Calculated properties

r2SCAN+D3(BJ) run on trigonal ordered GaTe₀.₃₇₅Se₀.₆₂₅ [P3m1, #156], +1.5% biaxial strain in the (0001) plane finished: strain energy Es = 3.790 meV atom⁻¹, avg. in-plane stress (+ = tension) = 1.601 GPa